First-principles data

WCo (P-6m2, hexagonal); GGA-PBEsol; bulk elastic modulus 284 GPa
Ta2Nb2CrN5 (C2/m); SevenNet-l3i5 (machine-learned potential); bulk elastic modulus 224 GPa
Pd3Ru (Pm-3m, cubic); GGA-PBE; bulk elastic modulus 201 GPa
ordered Hf0.2Ti0.8N (R-3m, rhombohedral); SevenNet-l3i5 (machine-learned potential); bulk elastic modulus 277 GPa
NaBiTi2O6 (P4/mmm, tetragonal); GGA-PBEsol; bulk elastic modulus 190 GPa
PdPtSbBi (P3m1, trigonal); MACE-MPA-0 (machine-learned potential); bulk elastic modulus 102 GPa
CsLi3S2 (P-3m1); WC; bulk elastic modulus 9 GPa
Si (Ia-3); spline MEAM (force field); bulk elastic modulus 165 GPa [expt.: bulk modulus = 117 GPa (Si-III (bc8), pressure derivative fixed at 5, compression)]